crystal  symmetry  system  method  result
Ba16AcSn15O47F  P1  -  B3LYP  formation energy -2.3 eV/atom
MgAl2C2  #186  -  DD-r²SCANH  theoretical band gap 2.4 eV
Ti4V2O13  #12  -  r²SCAN+rVV10  theoretical band gap 2.1 eV
Mo3Ru2Ir2Zn3  C2/m  -  DFT (r2SCAN)  volume 14 Å³/atom
Cu2Mo3O12  #167  bands: r2scan  DFT (r2SCAN)  width W of the frontier d bands 0.51 eV; strongest hopping in the frontier d bands 0.092 eV; spread of the frontier d orbitals' levels 0.00 eV
Li4Mg5Ta2O12  #22  -  DFT (r2SCAN)  shear modulus 100 GPa; Young's modulus 242 GPa
Ni(HCO3)2  #14  -  r²SCAN+U  theoretical band gap 4.2 eV
Cs2InGaF6  R-3m  -  DFT (r2SCAN)  density 4.50 g/cm³; energy above competing phases 69 meV/atom; cohesive energy 3.95 eV/atom
KMn4Ir2As2  #123  -  DFT (r2SCAN)  bulk modulus 56 GPa
CaPbScTaO6  #146  -  hybrid DFT (HSE06)  theoretical least direct gap 4.75 eV; theoretical band gap with spin-orbit coupling 4.40 eV
In11CrW12O48  Fmmm  -  r²SCAN+U  volume 12 Å³/atom
LaCu5P3  #63  -  DFT (r2SCAN)  formation energy -0.5 eV/atom
La3BiN  #63  -  r²SCAN+rVV10  largest atomic moment 0.09 μB; magnetisation 0.00 T; size of the spin polarisation at Fermi level 0.00 %
Cu4Zr3Te6  C2/m  -  r²SCAN+rVV10  magnetic moment 0.0 μB/atom
ordered W0.75Mo0.25S2  #187  -  r²SCAN+rVV10  formation energy -0.9 eV/atom
Ni10In6PbGe10  Amm2  -  DFT (PBEsol)  volume 17 Å³/atom
BaSnF6  R-3  -  hybrid DFT (HSE06)  theoretical least direct gap 7.85 eV
Y2Ge3Cl  #63  -  r²SCAN+rVV10  formation energy -1.2 eV/atom
Li5Zn2N3  #160  -  hybrid DFT (HSE06)  theoretical band gap 1.2 eV
Mg26ZnS27  #216  -  r²SCAN, averaged at 300 K, over all directions  mean hole mass 2.14 mₑ
Ni2Pt2Zn3Ge  P4/mmm  -  DFT (r2SCAN)  shear modulus 55 GPa; Young's modulus 149 GPa
KLaTiOF6  #4  -  DFT (r2SCAN)  bulk modulus 59 GPa
(010) Mn5GaN2 surface  #65  slab: large  RPBE  adsorption energy of H by RPBE -0.13 eV; adsorption energy of N by RPBE -0.42 eV; adsorption energy of H less that of N by RPBE 0.29 eV
Pr3Tb3Al2Br6  Fmmm  -  r²SCAN+rVV10  shear modulus 32 GPa; Young's modulus 79 GPa